Simulation summary

Na2Mn(SO4)2·4H2O (space group P21/c) by r2SCAN+U → formation energy -1.55 eV per atom
Ag2Cl3K (space group Cmcm) by r2SCAN+rVV10 → formation energy -1.13 eV per atom
Mn3Sc2Si (space group C2) by r²SCAN → formation energy -0.36 eV per atom
Ac2HgIr (space group R-3m) by r²SCAN → formation energy -0.69 eV per atom
CsPtSn2 (space group Cmcm) by r²SCAN → formation energy -0.48 eV per atom
Cl8Ge2RbSb (space group P-1) by r2SCAN+rVV10 → formation energy -1.19 eV per atom
GeYZn (space group P-6m2) by r²SCAN → formation energy -0.75 eV per atom
Fe5B2As (space group I4/mcm) by r²SCAN → formation energy -0.16 eV per atom
Br4ClLiPb2 (space group C2/m) by r2SCAN+rVV10 → formation energy -1.30 eV per atom
AsFeTe (space group P21) by r²SCAN → formation energy -0.04 eV per atom
S2TeV (space group P2/m) by r2SCAN+rVV10 → formation energy -0.73 eV per atom
Co3FeKO12P3 (space group Pnnm) by r2SCAN+U → formation energy -2.14 eV per atom
C14H10BrF3O4 (space group P-1) by r2SCAN+rVV10 → formation energy -0.47 eV per atom
Ga5Ni2Y4 (space group P2/m) by r²SCAN → formation energy -0.55 eV per atom
C5H4CoNO3P (space group P21/c) by r2SCAN+rVV10 → formation energy -0.61 eV per atom
LaZn3 (space group Pmmn) by r²SCAN → formation energy -0.34 eV per atom
Al2AuFeIr2Ti2 (space group P-4m2) by r²SCAN → formation energy -0.72 eV per atom
Na6CdGe2 (space group C2/m) by r²SCAN → formation energy -0.15 eV per atom
Pd2Pt5Ti (space group Pbam) by r²SCAN → formation energy -0.48 eV per atom
Pt2Mo-type MoNi2 by r²SCAN → formation energy -0.04 eV per atom
Au2Ba6I3Tl (space group C2/m) by r2SCAN+rVV10 → formation energy -1.14 eV per atom
MoTa2Ti6 (space group P-3) by r²SCAN → formation energy 0.03 eV per atom
BaCa2MgO8Si2 (space group P-3m1) by r²SCAN → formation energy -3.25 eV per atom
Ca6PSn2 (space group P-62m) by r²SCAN → formation energy -0.78 eV per atom
Ba3UN4 (space group Fmm2) by r²SCAN → formation energy -1.10 eV per atom
Cu3Hf2 (space group I4/mmm) by r²SCAN → formation energy -0.12 eV per atom
As4La2Ni3Zn (space group P-4m2) by r²SCAN → formation energy -0.87 eV per atom
Ag2CuSnSe3S (space group Cm) by r2SCAN+rVV10 → formation energy -0.25 eV per atom
AgBaCl6Tl (space group P312) by r2SCAN+rVV10 → formation energy -1.53 eV per atom
C26H24N6O8 (space group P-1) by r2SCAN+rVV10 → formation energy -0.20 eV per atom
Cs3KTe2O8 (space group P-3m1) by r²SCAN → formation energy -1.54 eV per atom
Be2Cl8CsV (space group R-3) by r2SCAN+U+rVV10 → formation energy -1.70 eV per atom